DFT results

r2SCAN+rVV10 with PBEsol's Born charges and ε∞ predicts that a perovskite cell of 4 SrTiO3 units with 1 of its strontium atoms replaced by barium ((001)-oriented film under -1% biaxial strain, space group P4mm, pseudocubic axes with a ≤ b, single domain, 0 K, constant strain) (remark: this method missed its lab check; for one orientation of the dopants; the cell is polar, so this may be a frozen ferroelectric's response; omits the quantum motion that keeps real SrTiO3 non-polar) has a mean static permittivity of 192, a static permittivity normal to the film of 56.2, a static permittivity along a of 260, a static permittivity along b of 260 and a static permittivity along c of 56.2.

DFT-PBEsol predicts that tetragonal (P42/nmc) ZrO2 with Mg on 3.12% of the cation sites and Ta on 6.25% of the cation sites (stress-free, one quasi-random Zr29Ta2MgO64 cell) (remark: the same calculation in r2SCAN+rVV10 missed its lab check; functionals disagree widely) has a mean static permittivity (at fixed strain) of 66.0, a lowest principal static permittivity (at fixed strain) of 20.3, a middle principal static permittivity (at fixed strain) of 76.8 and a highest principal static permittivity (at fixed strain) of 101.0.

r2SCAN+rVV10 predicts that monoclinic P21/c Hf0.5Zr0.5O2 with uncompensated V_O on 1.56% of the O sites (epitaxially strained to the (111) plane of the polar phase at +2% biaxial strain, in its own lowest-energy orientation, single Hf16Zr16O63 SQS) (remark: not checked against measurements) has a mean static permittivity (at fixed strain) of 19.8, a static permittivity normal to the film (at fixed strain, with its long axis at about 55° to the film's normal, its twofold axis at about 55° to the film's normal and the normal within its obtuse angle) of 20.5, a mean optical permittivity of 5.07, a lowest principal static permittivity (at fixed strain) of 16.7, a middle principal static permittivity (at fixed strain) of 21.0 and a highest principal static permittivity (at fixed strain) of 21.8.

DFT-HSE06 gives tetragonal (P42/nmc) ZrO2 with uncompensated vacancies on 6.25% of the O sites (stress-free, Zr32O60 cell) (remark: the same calculation in r2SCAN+rVV10 missed its lab check) a mean static permittivity (at fixed strain) of 45.0, a lowest principal static permittivity (at fixed strain) of 19.0, a middle principal static permittivity (at fixed strain) of 57.9 and a highest principal static permittivity (at fixed strain) of 57.9.

DFT-r2SCAN predicts that Al,Y-codoped t-Hf0.5Zr0.5O2 (P42/nmc) with 3.12% Al and 3.12% Y on the cation sublattice and 1.56% of O sites vacant for charge compensation (0 GPa, Hf15Zr15AlYO63 quasirandom supercell, single configuration) (remark: the same calculation in r2SCAN+rVV10 missed its lab check; the tetragonal cell is distorted, and is tetragonal only on average) has a mean static permittivity (at fixed strain) of 54.6, a lowest principal static permittivity (at fixed strain) of 19.7, a middle principal static permittivity (at fixed strain) of 40.4 and a highest principal static permittivity (at fixed strain) of 103.6.

DFT (LDA) predicts that monoclinic (P21/c) Hf0.5Zr0.5O2 with Ge on 6.25% of the cation sites (clamped to the polar phase's (001) plane at 0% biaxial strain, in its own lowest orientation, one quasi-random Hf15Zr15Ge2O64 cell) (remark: not checked against measurements) has a mean static permittivity (at fixed strain) of 18.8, a static permittivity normal to the film (at fixed strain, with its long axis along the film's normal and its twofold axis in the film's plane) of 15.7, a mean optical permittivity of 5.16, a lowest principal static permittivity (at fixed strain) of 15.5, a middle principal static permittivity (at fixed strain) of 20.1 and a highest principal static permittivity (at fixed strain) of 20.9.

DFT-r2SCAN predicts that tetragonal (P42/nmc) ZrO2 with Ga on 6.25% of the cation sites and compensating vacancies on 1.56% of the O sites (clamped to the polar phase's (111) plane at +1% biaxial strain, in its own lowest orientation, one quasi-random Zr30Ga2O63 cell) (remark: the same calculation in r2SCAN+rVV10 missed its lab check) has a mean static permittivity (at fixed strain) of 52.9, a static permittivity normal to the film (at fixed strain, with its fourfold axis at about 55° to the film's normal) of 38.1, a lowest principal static permittivity (at fixed strain) of 19.2, a middle principal static permittivity (at fixed strain) of 51.6 and a highest principal static permittivity (at fixed strain) of 87.8.

r2SCAN+rVV10 gives polar orthorhombic (Pca21) ZrO2 with La on 3.12% of the cation sites and Nb on 3.12% of the cation sites (stress-free, one quasi-random Zr30LaNbO64 cell) a mean static permittivity (at fixed strain) of 26.3, a static permittivity along the long axis a (at fixed strain) of 22.2, a static permittivity along b (at fixed strain) of 28.3 and a static permittivity along the polar axis c (at fixed strain) of 28.3.

r2SCAN+rVV10 predicts that O-deficient Sn-doped monoclinic ZrO2 (P21/c), 3.12% of cations replaced by Sn and 3.12% of O sites vacant without charge compensation (0 GPa, Zr31SnO62 quasirandom supercell, single configuration) (remark: not checked against measurements) has a mean static permittivity (at fixed strain) of 20.0, a mean optical permittivity of 5.13, a lowest principal static permittivity (at fixed strain) of 16.7, a middle principal static permittivity (at fixed strain) of 21.1 and a highest principal static permittivity (at fixed strain) of 22.2.

r2SCAN+rVV10 with PBEsol's Born charges and ε∞ gives TiO2 (rutile) ((100) film at +3% biaxial strain, space group Pnn2, the ideal rutile cell's axes, single domain at 0 K and fixed strain) (remark: this method missed its lab check; the cell is polar, so this may be a frozen ferroelectric's response; undoped rutile TiO2 comes out much too soft) a mean static permittivity of 172, a static permittivity normal to the film of 138, a static permittivity along a of 138, a static permittivity along b of 249 and a static permittivity along c of 128.

r2SCAN+rVV10 predicts that t-Hf0.5Zr0.5O2:La (P42/nmc) with 6.25% La on the cation sublattice and 1.56% charge-compensating V_O on the O sublattice (epitaxially strained to the (111) plane of the polar phase at +1% biaxial strain, in its own lowest-energy orientation, single Hf15Zr15La2O63 SQS) (remark: this method missed its lab check; the tetragonal cell is distorted, and is tetragonal only on average) has a mean static permittivity (at fixed strain) of 33.9, a static permittivity normal to the film (at fixed strain, with its fourfold axis at about 55° to the film's normal) of 28.9, a lowest principal static permittivity (at fixed strain) of 21.0, a middle principal static permittivity (at fixed strain) of 35.0 and a highest principal static permittivity (at fixed strain) of 45.6.

r2SCAN+rVV10 with PBEsol's Born charges and ε∞ gives rutile-type TiO2 with 5 Zr substituted for Ti per 8 formula units (one quasi-random cell, stress-free, space group Imm2, the ideal rutile cell's axes a ≤ b, single domain at 0 K and fixed strain) (remark: this method missed its lab check; the cell is polar, so this may be a frozen ferroelectric's response; undoped rutile TiO2 comes out much too soft) a mean static permittivity of 47.9, a static permittivity along a of 44.2, a static permittivity along b of 44.2 and a static permittivity along c of 55.4.

DFT-r2SCAN predicts that t-ZrO2:Sr (P42/nmc) with 3.12% Sr on the cation sublattice and 1.56% charge-compensating V_O on the O sublattice (epitaxially strained to the (001) plane of the polar phase at -2% biaxial strain, in its own lowest-energy orientation, single Zr31SrO63 SQS) (remark: the same calculation in r2SCAN+rVV10 missed its lab check) has a mean static permittivity (at fixed strain) of 58.0, a static permittivity normal to the film (at fixed strain, with its fourfold axis along the film's normal) of 24.0, a lowest principal static permittivity (at fixed strain) of 23.8, a middle principal static permittivity (at fixed strain) of 65.0 and a highest principal static permittivity (at fixed strain) of 85.0.

r2SCAN+rVV10 gives m-phase ZrO2 (P21/c) containing indium at 6.25% and niobium at 6.25% of all cations (0 GPa, Zr28In2Nb2O64 quasirandom supercell, single configuration) a mean static permittivity (at fixed strain) of 20.6, a lowest principal static permittivity (at fixed strain) of 16.5, a middle principal static permittivity (at fixed strain) of 21.9 and a highest principal static permittivity (at fixed strain) of 23.4.

DFT-PBEsol gives an anatase TiO2 supercell of 8 formula units with 1 Lu substituting for Ti and 1 F for O (lowest arrangement found, stress-free, space group Cmm2, the ideal anatase cell's axes a ≤ b, single domain at 0 K and fixed strain) (remark: the same calculation in r2SCAN+rVV10 missed its lab check; the cell is polar, so this may be a frozen ferroelectric's response) a mean static permittivity of 75.7, a static permittivity along a of 48.7, a static permittivity along b of 155 and a static permittivity along c of 23.9.

DFT (LDA) gives the tetragonal polymorph of HfO2 (P42/nmc) with tin replacing 6.25% of the host cations (epitaxially strained to the (001) plane of the polar phase at -2% biaxial strain, in its own lowest-energy orientation, single Hf30Sn2O64 SQS) (remark: the same calculation in r2SCAN+rVV10 missed its lab check; the tetragonal cell is distorted, and is tetragonal only on average) a mean static permittivity (at fixed strain) of 30.8, a static permittivity normal to the film (at fixed strain, with its fourfold axis along the film's normal) of 17.8, a lowest principal static permittivity (at fixed strain) of 17.7, a middle principal static permittivity (at fixed strain) of 36.2 and a highest principal static permittivity (at fixed strain) of 38.5.

r2SCAN+rVV10 with PBEsol's Born charges and ε∞ predicts that TiO2 (rutile) (fully strained epitaxial (101) film on WO2, P1 phase, ideal rutile axes, monodomain, T = 0 K, fixed strain) (remark: this method missed its lab check; undoped rutile TiO2 comes out much too soft) has a mean static permittivity of 108, a static permittivity normal to the film of 101, a static permittivity along a of 80.2, a static permittivity along b of 92.0 and a static permittivity along c of 151.

DFT (LDA) gives Sc-doped anatase TiO2 with 2 Sc on the Ti sublattice and 2 H at interstitial sites per 8 f.u. (lowest in energy of the arrangements tried, relaxed to σij = 0, P-1 space group, ideal anatase frame with a ≤ b, one domain, fixed-strain response at 0 K) (remark: the same calculation in r2SCAN+rVV10 missed its lab check) a mean static permittivity of 31.6, a static permittivity along a of 39.6, a static permittivity along b of 37.1 and a static permittivity along c of 18.0.

DFT-PBEsol predicts that t-Hf0.5Zr0.5O2:Y (P42/nmc) with 6.25% Y on the cation sublattice and 1.56% charge-compensating V_O on the O sublattice (epitaxially strained to the (001) plane of the polar phase at +3% biaxial strain, in its own lowest-energy orientation, single Hf15Zr15Y2O63 SQS) (remark: the same calculation in r2SCAN+rVV10 missed its lab check; the tetragonal cell is distorted, and is tetragonal only on average) has a mean static permittivity (at fixed strain) of 34.0, a static permittivity normal to the film (at fixed strain, with its fourfold axis in the film's plane) of 31.8, a lowest principal static permittivity (at fixed strain) of 19.4, a middle principal static permittivity (at fixed strain) of 29.3 and a highest principal static permittivity (at fixed strain) of 53.3.

DFT-HSE06 gives tetragonal (P42/nmc) Hf0.5Zr0.5O2 with Y on 6.25% of the cation sites, Ga on 6.25% of the cation sites and compensating vacancies on 3.12% of the O sites (stress-free, one quasi-random Hf14Zr14Y2Ga2O62 cell) (remark: the same calculation in r2SCAN+rVV10 missed its lab check; the tetragonal cell is distorted, and is tetragonal only on average; the cell is held, and may deform if free) a mean static permittivity (at fixed strain) of 31.9, a lowest principal static permittivity (at fixed strain) of 21.2, a middle principal static permittivity (at fixed strain) of 35.7 and a highest principal static permittivity (at fixed strain) of 39.0.

r2SCAN+rVV10 gives polar Pca2₁ Hf0.5Zr0.5O2 containing Sr on 3.12% of cation sites together with compensating O-site vacancies on 1.56% of O sites ((111) film, -2% biaxial strain, one Zr16Hf15SrO63 SQS) (remark: not checked against measurements) a mean static permittivity (at fixed strain) of 22.2, a static permittivity normal to the film (at fixed strain) of 23.7, a mean optical permittivity of 4.86, a static permittivity along the long axis a (at fixed strain) of 19.2, a static permittivity along b (at fixed strain) of 22.8 and a static permittivity along the polar axis c (at fixed strain) of 24.5.

r2SCAN+rVV10 gives t-Hf0.5Zr0.5O2:Lu (P42/nmc) with 6.25% Lu on the cation sublattice and 1.56% charge-compensating V_O on the O sublattice (epitaxially strained to the (111) plane of the polar phase at 0% biaxial strain, in its own lowest-energy orientation, single Hf15Zr15Lu2O63 SQS) (remark: this method missed its lab check) a mean static permittivity (at fixed strain) of 45.5, a static permittivity normal to the film (at fixed strain, with its fourfold axis at about 55° to the film's normal) of 45.7, a lowest principal static permittivity (at fixed strain) of 19.8, a middle principal static permittivity (at fixed strain) of 53.7 and a highest principal static permittivity (at fixed strain) of 63.1.

DFT-PBEsol gives a (110) superlattice composed of the perovskites SrTiO3 and CaHfO3 (1 and 1 cation planes in turn, stress-free, space group Ccc2, pseudocubic axes a ≤ b, single domain at 0 K and fixed strain) (remark: the same calculation in r2SCAN+rVV10 missed its lab check; the cell is polar, so this may be a frozen ferroelectric's response; omits the quantum motion that keeps real SrTiO3 non-polar) a mean static permittivity of 37.1, a static permittivity normal to the layers of 47.1, a static permittivity along a of 44.1, a static permittivity along b of 44.1 and a static permittivity along c of 23.1.

DFT (LDA) gives tetragonal (P42/nmc) ZrO2 with Sc on 3.12% of the cation sites and Nb on 3.12% of the cation sites (stress-free, one quasi-random Zr30ScNbO64 cell) (remark: the same calculation in r2SCAN+rVV10 missed its lab check) a mean static permittivity (at fixed strain) of 41.4, a lowest principal static permittivity (at fixed strain) of 20.7, a middle principal static permittivity (at fixed strain) of 51.6 and a highest principal static permittivity (at fixed strain) of 51.9.

DFT-PBEsol predicts that Y,Ti-codoped t-Hf0.5Zr0.5O2 (P42/nmc) with 12.5% Y and 6.25% Ti on the cation sublattice and 3.12% of O sites vacant for charge compensation (0 GPa, Hf13Zr13Y4Ti2O62 quasirandom supercell, single configuration) (remark: the same calculation in r2SCAN+rVV10 missed its lab check; the tetragonal cell is distorted, and is tetragonal only on average) has a mean static permittivity (at fixed strain) of 34.0, a lowest principal static permittivity (at fixed strain) of 22.8, a middle principal static permittivity (at fixed strain) of 37.0 and a highest principal static permittivity (at fixed strain) of 42.0.

DFT-HSE06 gives monoclinic (P21/c) HfO2 with Al on 12.5% and Ge on 6.25% of cation sites and compensating vacancies on 3.12% of O sites (0 GPa, Hf26Al4Ge2O62 quasirandom supercell, single configuration) a mean static permittivity (at fixed strain) of 17.8, a lowest principal static permittivity (at fixed strain) of 15.7, a middle principal static permittivity (at fixed strain) of 18.1 and a highest principal static permittivity (at fixed strain) of 19.6.

DFT (LDA) gives tetragonal ZrO2 (P42/nmc) (polar-phase (011) in-plane lattice, ε∥ = -3%, this phase in its lowest-energy epitaxial orientation) (remark: the same calculation in r2SCAN+rVV10 missed its lab check) a mean static permittivity (at fixed strain) of 34.0, a static permittivity normal to the film (at fixed strain, with its fourfold axis at about 45° to the film's normal) of 36.5, a lowest principal static permittivity (at fixed strain) of 19.5, a middle principal static permittivity (at fixed strain) of 38.0 and a highest principal static permittivity (at fixed strain) of 44.5.

DFT (LDA) predicts that orthorhombic Pca2_1 Hf0.5Zr0.5O2 with Y and Gd on 6.25% and 6.25% of the cation sites and compensating V_O on 3.12% of the O sites (0 GPa, Hf14Zr14Y2Gd2O62 quasirandom supercell, single configuration) has a mean static permittivity (at fixed strain) of 24.8, a static permittivity along the long axis a (at fixed strain) of 20.9, a static permittivity along b (at fixed strain) of 24.8 and a static permittivity along the polar axis c (at fixed strain) of 28.7.

DFT (LDA) predicts that polar Pca2₁ ZrO2 containing Zn on 9.38% of cation sites together with compensating O-site vacancies on 4.69% of O sites (0 GPa, Zr29Zn3O61 quasirandom supercell, single configuration) has a mean static permittivity (at fixed strain) of 24.5, a static permittivity along the long axis a (at fixed strain) of 21.6, a static permittivity along b (at fixed strain) of 24.9 and a static permittivity along the polar axis c (at fixed strain) of 27.1.

DFT-PBEsol gives tetragonal (P42/nmc) ZrO2 with Mn on 9.38% of the cation sites and compensating vacancies on 4.69% of the O sites (stress-free, one quasi-random Zr29Mn3O61 cell) (remark: the same calculation in r2SCAN+rVV10 missed its lab check; an electronic state is unsure) a mean static permittivity (at fixed strain) of 44.3, a lowest principal static permittivity (at fixed strain) of 24.6, a middle principal static permittivity (at fixed strain) of 47.5 and a highest principal static permittivity (at fixed strain) of 60.8.

DFT-HSE06 gives Gd,Ti-codoped t-Hf0.5Zr0.5O2 (P42/nmc) with 12.5% Gd and 6.25% Ti on the cation sublattice and 3.12% of O sites vacant for charge compensation (0 GPa, Hf13Zr13Gd4Ti2O62 quasirandom supercell, single configuration) (remark: the same calculation in r2SCAN+rVV10 missed its lab check; the tetragonal cell is distorted, and is tetragonal only on average) a mean static permittivity (at fixed strain) of 29.9, a lowest principal static permittivity (at fixed strain) of 21.3, a middle principal static permittivity (at fixed strain) of 32.2 and a highest principal static permittivity (at fixed strain) of 36.1.

r2SCAN+rVV10 with PBEsol's Born charges and ε∞ gives Ruddlesden-Popper Sr2HfO4 ((001) film at -2% biaxial strain, space group Pbca, the ideal Ruddlesden-Popper cell's axes a ≤ b, single domain at 0 K and fixed strain) (remark: not checked against measurements) a mean static permittivity of 23.7, a static permittivity normal to the film of 13.8, a static permittivity along a of 28.7, a static permittivity along b of 28.7 and a static permittivity along c of 13.8.